- Cs6CuAgO2 (P-6m2), -1% biaxial strain in the (0001) plane: PBEsol volume 37 Å³/atom
- NiAs-type IrSn: PBE density of states within about 0.2 eV of the Fermi level 0.402 states/eV per atom, mean Fermi velocity 7.626 10⁵ m/s
- Sr<sub>2</sub>TiRuO<sub>6</sub> (P4/mmm, No. 123): HSE06 (remark: doubtful: a missing or small moment may come from starting with too little spin, or none) magnetic moment 0.0 μB/atom
- Cd2ZnSeTe2 (Imm2), +4.5% shear strain between [010] and [001]: PBE electron effective mass 0.06 m_e
- OsO<sub>3</sub> (Pm-3m, No. 221): PET-MAD-S 1.6 (machine-learned potential) bulk modulus 239 GPa
- Sn2S3Te (P3m1): PBE+D3(BJ) density 5.421 g/cm³, mean distance to the nearest neighbour 2.723 Å, lattice constant a 3.564 Å, lattice constant c 12.84 Å, mean distance from the Sn site to its 6 nearest neighbours 2.797 Å
- Ga<sub>2</sub>Al<sub>2</sub>GeO<sub>8</sub> (C2/m, No. 12), uniaxial [010] strain of +1%, laterally clamped: PBEsol electron effective mass 0.33 m_e
- Nb<sub>3</sub>SnS<sub>8</sub> (R3m, No. 160): LDA volume 19 Å³/atom